Simulation summary

DFT (LDA) predicts that an uncharged 180° domain wall in an SnS-type monolayer of SnGeS2 (Ge and S above, Sn and S below) (started on a row with an upper metal, two walls per 6 cells) (remark: not checked against measurements; the wall may be at a saddle, and functionals differ widely) has a wall energy (negative if stripes are preferred) of 41.16 meV/Å and a peak polar displacement between the walls as a share of the uniform layer's of 0.95.

r2SCAN+rVV10 predicts that an uncharged 180° domain wall in an NbOI2-type monolayer of NbOClI (Cl and I on alternate bridges, with the metals paired across Cl) (started between two pairs of chains, two walls per 4 cells) (remark: not checked against measurements; the wall may be at a saddle, and functionals differ widely) has a wall energy (negative if stripes are preferred) of 0.00 meV/Å, a wall width (from the steepest gradient between rows) of 4.3 Å and a peak polar displacement between the walls as a share of the uniform layer's of 1.

DFT-PBEsol predicts that an uncharged 180° domain wall in an SnS-type monolayer of Pb2STe (Pb and S above, Pb and Te below) (started on a row with an upper metal, two walls per 6 cells) (remark: not checked against measurements; the wall may be at a saddle, and functionals differ widely) has a wall energy (negative if stripes are preferred) of 15.92 meV/Å and a peak polar displacement between the walls as a share of the uniform layer's of 1.05.

DFT-PBEsol predicts that a neutral 180° domain wall in SnS-type monolayer SnGeSe₂ with Ge and Se on top and Sn and Se at the bottom (started on a row with an upper metal, two walls per 10 cells) (remark: not checked against measurements; the wall may be at a saddle, and functionals differ widely) has a wall energy (negative if stripes are preferred) of 30.03 meV/Å, a wall width (from the steepest gradient between rows) of 7.7 Å and a peak polar displacement between the walls as a share of the uniform layer's of 0.98.

r2SCAN+rVV10 predicts that an uncharged 180° domain wall in an SnS-type monolayer of GeSe (at -2% strain along the armchair axis with the other axis held, started between two rows, two walls per 10 cells) (remark: not checked against measurements; the wall may be at a saddle, and functionals differ widely) has a wall energy (negative if stripes are preferred) of 155.07 meV/Å, a wall width (from the steepest gradient between rows) of 3.7 Å and a peak polar displacement between the walls as a share of the uniform layer's of 1.02.

r2SCAN+rVV10 gives 1L GeS (SnS-type) with a neutral 180° domain wall (at +2% strain along the armchair axis with the other axis held, started between two rows, two walls per 6 cells) (remark: not checked against measurements; the wall may be at a saddle, and functionals differ widely) a wall energy (negative if stripes are preferred) of 173.82 meV/Å and a peak polar displacement between the walls as a share of the uniform layer's of 1.04.